Computed values

rev-vdW-DF2 gives a bilayer of GaSe-type Ga2SSe (Se-Ga-Ga-S from the bottom) on PtSe2 in AbC BccB stacking (sites lettered from the bottom, anions in capitals, strained to a common lattice) (remark: not checked against measurements; sensitive to the choice of valence shells) an energy relative to AbC AbbA stacking of 2.86 meV per unit cell and a van der Waals gap (distance between facing atomic planes) of 3.152 Å.

r2SCAN+rVV10 predicts that a bilayer of GaSe-type Ga2SSe (Se-Ga-Ga-S from the bottom) on HfS2 with its upper layer shifted 5/12 of the cell's long diagonal from AbC CaaC stacking (site letters ordered from the bottom, upper-case letters for anions, strained to a shared in-plane lattice, AbC AbbA configuration at 1/3) (remark: not checked against measurements) has an energy relative to AbC AbbA stacking of 8.60 meV per unit cell, a van der Waals gap (distance between facing atomic planes) of 3.226 Å and a ΔV (top vacuum − bottom vacuum) of -165.2 mV.

r2SCAN+rVV10 gives a bilayer of GaSe-type GaInS2 (S-Ga-In-S from the bottom) on ZrS2 in AbC BccB stacking (stacking sequence read from the bottom up, capital letters denote anions, lattice-matched by strain) (remark: not checked against measurements) an energy relative to AbC AbbA stacking of 11.94 meV per unit cell, a van der Waals gap (distance between facing atomic planes) of 3.143 Å, a ΔV (top vacuum − bottom vacuum) of -399.9 mV, an ω_shear (rigid layers) of 14.4 cm^-1, a rigid-layer LBM frequency of 33.2 cm^-1 and a Δne transferred from the lower to the upper layer of -0.89 ×10¹² cm⁻².

r2SCAN+rVV10 gives a parallel bilayer of GaSe-type AlSe on PtSe2 with its upper layer shifted 5/6 of the cell's long diagonal from AbC CaaC stacking (site letters ordered from the bottom, upper-case letters for anions, strained to a shared in-plane lattice, AbC AbbA configuration at 1/3) (remark: not checked against measurements) an energy relative to AbC AbbA stacking of 41.46 meV per unit cell, a van der Waals gap (distance between facing atomic planes) of 3.619 Å and a ΔV (top vacuum − bottom vacuum) of 123.5 mV.

r2SCAN+rVV10 gives a bilayer of GaSe-type Ga2SeTe (Se-Ga-Ga-Te from the bottom) on ZrSe2 with its upper layer shifted 1/6 of the cell's long diagonal from AbC CaaC stacking (site letters ordered from the bottom, upper-case letters for anions, strained to a shared in-plane lattice, AbC AbbA configuration at 1/3) (remark: not checked against measurements) an energy relative to AbC AbbA stacking of 53.42 meV per unit cell, a van der Waals gap (distance between facing atomic planes) of 3.538 Å and a ΔV (top vacuum − bottom vacuum) of 443.3 mV.

optB86b-vdW predicts that a bilayer of GaSe-type Ga2SeTe (Se-Ga-Ga-Te from the bottom) on SnSe2 midway between AbC AbbA and AbC BccB stacking (stacking sequence read from the bottom up, capital letters denote anions, lattice-matched by strain) (remark: not checked against measurements; rough, as the gap is nearly or fully closed; sensitive to the choice of valence shells) has an energy relative to AbC AbbA stacking of 25.63 meV per unit cell and a van der Waals gap (distance between facing atomic planes) of 3.191 Å.

LDA gives a parallel bilayer of GaSe-type AlSe on HfSe2 in AbC BccB stacking (sites lettered from the bottom, anions in capitals, strained to a common lattice) (remark: not checked against measurements) an energy relative to AbC AbbA stacking of 20.95 meV per unit cell, a van der Waals gap (distance between facing atomic planes) of 3.127 Å, a ΔV (top vacuum − bottom vacuum) of 51.5 mV, an ω_shear (rigid layers) of 11.0 cm^-1 and a rigid-layer LBM frequency of 29.2 cm^-1.